Within ωB97M-V/SMD//B3LYP-D4, the aqueous reaction NH2OH + GeH3(GeH3) → GeH2(GeH3)(ONH2) + H2 (undissociated molecules at 1 mol/L in pure water, no explicit solvent) (remark: checked against only a few measurements) is found to have a Gibbs free energy change for the reaction at 25 °C of 10.4 kJ mol⁻¹ and a ΔE_rxn (electronic) of 12.7 kJ mol⁻¹.

TiI₄ on Al-terminated Al₃Ti(110) with 3.6 preadsorbed CH₃CH(CH₂)CH₃ per nm² (slab area 1.4 × 10⁻¹⁴ cm² per cell) was studied in optB88-vdW//rev-vdW-DF2 (remark: the same calculation in rev-vdW-DF2 missed its lab check on clean surfaces; it may split as it lands; it binds differently on the clean surface), where its shift in adsorption energy vs. the clean surface (positive if weaker) equals 1.35 eV.

Within G0W0@ωB97X-D3(BJ)//ωB97X-D3(BJ), gaseous MoF2(OH) (name: difluoro(hydroxo)molybdenum) (remark: not checked against measurements) is found to have a binding energy of occupied level 1 counted down from the HOMO, degenerate levels counted once of 9.3 eV, a binding energy of occupied level 2 counted down from the HOMO, degenerate levels counted once of 9.4 eV, a binding energy of occupied level 3 counted down from the HOMO, degenerate levels counted once of 9.7 eV, a binding energy of occupied level 4 counted down from the HOMO, degenerate levels counted once of 12.9 eV, a binding energy of occupied level 5 counted down from the HOMO, degenerate levels counted once of 13.2 eV and a binding energy of occupied level 6 counted down from the HOMO, degenerate levels counted once of 13.7 eV.

the elementary step CH₂N* → HCN* + H* on the Si-terminated (110) surface of Mo₃Si at a preadsorbed Si coverage of 17.7 nm⁻² (slab area 1.35 × 10⁻¹⁴ cm² per cell) was studied in r2SCAN+rVV10//rev-vdW-DF2 (remark: the same calculation in rev-vdW-DF2 missed its lab check on clean surfaces' barriers; the surface itself rearranges; the search may have missed a lower arrangement of the layer), where its coverage-induced shift of the transition-state energy from its clean-surface value, both relative to the gas phase equals 0.08 eV.

A C atom (in C5H5; bonded to H and 2 C, and to Si of the surface; one of 2 alike) of the adsorbed product of the step MgCp2 → Mg(C5H5)* + C5H5* on Si(100)-p(2×2) (clean, buckled dimers) (surface concentration Γ = 0.85 nm⁻²) was studied in r2SCAN+rVV10 (remark: the product may have lower forms), where its r(C-H) equals 1.09 Å, its min. C-C bond distance equals 1.42 Å, its d_max(C–C) equals 1.47 Å, its d(C–Si_surf) equals 2.15 Å and its perpendicular height above the outermost heavy atom of the adsorbate-free substrate equals 1.5 Å.

Within PBEsol on r2SCAN geometries, vacancy-assisted Cd migration in cubic RuSi [Pm3̄m] (Si-substitutional, in a pair with V_Si, rich limits at Δμi = 0 or zero vacancy formation energy, whichever is reached first, without other compounds) (remark: the same calculation in r2SCAN missed its lab check; may not be converged with the cell's size; diffusion in real samples may be far faster) is found to have an Ea for diffusion, equilibrium cv, Ru-rich of 2.37 eV and an Ea for diffusion, equilibrium cv, Si-rich of 3.29 eV.

Within transition-state theory on r2SCAN+rVV10, the ligand transfer F* + TiCl4 → Cl* + TiFCl3, which hands Cl to a top Sc atom (originally bonded to 6 F) on ScF₃ (100) facet at its site of sixfold coordination (periodic surface cell, 1.62 nm² in area) (remark: this method missed its lab check on barriers; a higher saddle may lie on the way; a lower path may exist; the products lie above the transition state) is found to have a log10 of the rate constant (s⁻¹) from the adsorbed state at 150 °C of 3.8, a log10 of the rate constant (s⁻¹) from the adsorbed state at 250 °C of 5.7 and a log10 of the rate constant (s⁻¹) from the adsorbed state at 350 °C of 6.9.

Within HSE06 on r2SCAN geometries, Mo replacing Si at the C-core Frank partial of vacancy type in hexagonal SiC [P6₃mc] (polytype 4H, Burgers vector b = 1/4[0001], line sense ⟨11-20⟩, fault lying in (0001), best core structure located, defects 12.3 Å apart along the core) (remark: the same calculation in r2SCAN missed its lab check in Si) is found to have a defect–dislocation interaction energy at defect charge q = 0, with attraction counted as positive of 2.32 eV and a defect–dislocation interaction energy at defect charge q = +1, with attraction counted as positive of 2.14 eV.

Within r2SCAN+rVV10, Be-doped polar orthorhombic HfO₂ (Pca2₁) with Be on 3.12% of cation sites and charge-compensating vacancies on 1.56% of O sites ((111) epitaxial film, biaxial strain of -2%, alloy modelled by one Hf₃₁BeO₆₃ SQS, spatially uniform switching via a tetragonal structure) (remark: the tetragonal structure is distorted) is found to have a mean distance moved by the anions relative to the cations of 0.561 Å and a path-averaged effective charge of an anion of -1.97 e.

Within harmonic transition-state theory on r2SCAN+rVV10//rev-vdW-DF2, the reaction AlH(N(CH3)3)* → Al(N(CH3)3)* + H* on Al/Cu-terminated η2-CuAl(001) (axes b < c < a) (remark: the same calculation in rev-vdW-DF2 missed its lab check on barriers) is found to have a log10 k_fwd (s⁻¹) at 200 °C of 5.4, a log10 k_fwd (s⁻¹) at 300 °C of 6.8, a log10 k_fwd (s⁻¹) at 400 °C of 7.8 and a log10 of the reverse reaction rate per site in s⁻¹ at unit coverages and 300 °C of 9.3.

Within r2SCAN, fluorine trapped by the aluminum vacancy in trigonal Ni₂Al₃ [P3̄m1] (lowest-energy Al site) (remark: not checked against measurements; includes the vacancy's move to another kind of site) is found to have a base-10 logarithm of the number of vacancies per host atom needed to bind half of the fluorine atoms at 100 °C of -11.0, a base-10 logarithm of the number of vacancies per host atom needed to bind half of the fluorine atoms at 400 °C of -6.4 and a base-10 logarithm of the number of vacancies per host atom needed to bind half of the fluorine atoms at 800 °C of -4.3.

An O atom (bonded to 3 In and 1 Zn; 3.19 Å from the defect) at interstitial H (charge -1; as a hydroxyl; nearest metals In at 2.5 Å, In at 2.6 Å, In at 2.8 Å, In at 2.9 Å and In at 3.3 Å) in amorphous In-Zn oxide (In:Zn = 1:2) was studied in HSE06 on r2SCAN geometries (remark: such values missed their lab check; a learned potential made the glass; metals trap two of the electrons, and in HSE06 such forms are almost never as stable as charge +1; includes a lasting rearrangement of the glass), where its C_Q (e²qQ/h) of ¹⁷O equals -2.94 MHz.

A Zr atom (bonded to 6 O at 2.02 to 2.52 Å and 1 F at 2.12 Å; bonded to the added F; 1.4 Å into the orthorhombic Hf0.5Zr0.5O2 from the interface) at an O vacancy with added F (charge +1; 0.4 Å into the orthorhombic Hf0.5Zr0.5O2 from the interface) in a stack of o-Hf₀.₅Zr₀.₅O₂(100) on a-SiO₂ was studied in r2SCAN ΔSCF on HSE06 geometries (remark: atoms' shifts narrowly missed their lab check; one small model of the interface; the alloy is an ordered stand-in), where its change in the same atom's Zr 3d binding energy on introducing the defect equals 0.44 eV.

Within ωB97M-V//r2SCAN+rVV10, the ligand transfer F* + Hhfac → hfac* + HF, which hands hfac to a top Sn atom (originally bonded to 6 F) on SnF4(001) (1.65 nm² cell) (remark: r2SCAN+rVV10 missed its lab check on barriers; a higher saddle may lie on the way) is found to have an activation barrier relative to the adsorbed state of 0.54 eV, a TS energy relative to separated reactants of -0.10 eV and a reverse reaction barrier with the products still adsorbed of 0.01 eV.

Within HSE06, the point defect Pt(Ge) in diamond-cubic Ge [Fd3̄m] (most stable geometry for each charge state) (remark: the spin is unsure) is found to have a defect relaxation volume for q = 0 of -1.9 Å^3, a minimum dE_f/dε over defect orientations for biaxial tensile strain in the (001) plane, charge state 0 of -57 meV/%, a biaxial strain coefficient of the defect formation energy ((001) plane, tensile positive), highest value over all orientations, charge state 0 of 149 meV/%, a dE_f/dε for uniaxial stress ∥ [110] (ε > 0 in tension, q = 0, min. over orientations) of -28 meV/% and a rate of change of the formation energy with uniaxial-stress tensile strain along [110], q = 0, highest value over orientations of 73 meV/%.

an extra Au atom in FSG dielectric (SiOF) (7% F) (charge state -1, EF at midgap, averaged over the lowest-energy site of each cell) was studied in r2SCAN+rVV10 on r2SCAN geometries (remark: not checked against measurements; the glass is a bond-switching model), where its E_sol vs. bulk Au equals 3.83 eV and its solution energy referenced to the isolated Au atom equals 0.02 eV.

an AbbA BaaB In₂SeTe homobilayer of GaSe-type layers, sequence Te-In-In-Se / Se-In-In-Te from the bottom up (sites labeled bottom to top, uppercase for anions and lowercase for cations) was studied in r2SCAN+rVV10 (remark: not checked against measurements), where its energy of the top of the valence band measured from the vacuum level on the upper side, at 0.12 of the distance from Γ to K equals -5.485 eV, its layer 1 contribution to the VBM (layers counted from the bottom) equals 50 %, its layer 2 contribution to the VBM (layers counted from the bottom) equals 50 %, its energy of the conduction band bottom at the zone centre with the top-side vacuum level set to zero equals -4.195 eV, its contribution of layer 1 from the bottom to the conduction band minimum equals 50 % and its contribution of layer 2 from the bottom to the conduction band minimum equals 50 %.

Within PBEsol, the band of the Si-O stretch of OH bonded to Si (the lower in wavenumber of 2 such; one mode per cell) at the reacting site after the step O-H* + Hf(MeCp)2Me(OMe) → O-Hf(MeCp)2(OMe)* + CH4 on (101) surface of α-cristobalite SiO₂ with 4.9 Q³ silanols/nm² (computational cell 1.6 nm² in area) (remark: not checked against measurements; another conformer than in r2SCAN+rVV10; the product may have lower forms) is found to have a per-cell infrared absorption intensity for light polarized normal to the surface of 71 km/mol.

a single Pt adatom on Cu(110) was studied in r2SCAN+rVV10, where its shortest distance to an Cu atom at the most stable adsorption site equals 2.45 Å, its vertical adatom height in the most favourable adsorption site, referenced to the clean surface's outermost atom equals 1.21 Å, its Bader charge q in the most favorable site equals -0.59 e and its absolute value of the Hirshfeld-projected spin moment on the adatom, most stable site equals 0.00 μB.

Within DD-RSH-CAM, the point defect Sb(Ga) in luzonite Ga₃AlAs₄ (alloy with ordered site occupancies) is found to have a Sb–As nearest-neighbour bond length for charge -1 of 2.64 Å and a Sb dopant offset from the lattice site at q = -1 of 0.91 Å.

The reaction WF6 → WF5* + F* (dissociative adsorption) on bare Ir(111) surface (slab model with a 1.02 nm² lateral cell) was studied in rev-vdW-DF2//r2SCAN+rVV10 (remark: not checked against measurements), where its adsorption energy before reaction (negative if bound) equals -0.25 eV, its energy of reaction, from isolated reactants to product equals 0.48 eV and its reaction energy ΔE, separated reactants → product, at the most favorable site found equals 0.38 eV.

Within HSE06, a Hf(Al)-Va(Al) pair in alpha-Al₂O₃ (charge -1, spin 1/2, about C1 symmetry, nucleus: Al with 6 O at 1.85 to 1.94 Å, 1.89 Å from the atom with the most spin) (remark: the isotropic part lacks core polarization) is found to have a smallest-magnitude principal component of A(²⁷Al) of -17.2 MHz, a principal ²⁷Al hyperfine coupling of second-largest magnitude of -20.4 MHz and a largest-magnitude principal value of the ²⁷Al hyperfine tensor of -20.6 MHz.

Within r2SCAN+rVV10//rev-vdW-DF2, the reaction Ni(tmeda)Cl2(g) + BH3(g) → Ni(s) + BHCl2(g) + 2 C2H2(g) + 2 HCN(g) + 6 H2(g) (tmeda: tetramethylethylenediamine) (remark: this method missed its lab check, putting depositions too far uphill) is found to have a reaction energy (electronic) of 10.15 eV, a ΔG_rxn (200 °C, each gas at 1 bar) of 2.27 eV, a ΔG_rxn (300 °C, each gas at 1 bar) of 0.95 eV and a ΔG_rxn (400 °C, each gas at 1 bar) of -0.38 eV.

Within G0W0@ωB97X-D3(BJ)//ωB97X-D3(BJ), gaseous SnCl2(NEtMe) (name: dichloro(ethylmethylamido)tin) (remark: not checked against measurements) is found to have a binding energy of occupied level 13 counted down from the HOMO, degenerate levels counted once of 14.2 eV, a binding energy of occupied level 14 counted down from the HOMO, degenerate levels counted once of 14.7 eV, a binding energy of occupied level 15 counted down from the HOMO, degenerate levels counted once of 15.0 eV, a binding energy of occupied level 16 counted down from the HOMO, degenerate levels counted once of 15.2 eV, a binding energy of occupied level 17 counted down from the HOMO, degenerate levels counted once of 15.3 eV and a binding energy of occupied level 18 counted down from the HOMO, degenerate levels counted once of 16.0 eV.